When BeHg3Te2S2 (Cmm2) is calculated with HISS+SOC (remark: doubtful: the cell and its end members may not have kept one structure), the formation energy referenced to the P-43m phases of BeHg$_{3}$Te$_{4}$ and BeHg$_{3}$S$_{4}$ is 40.28 meV/atom.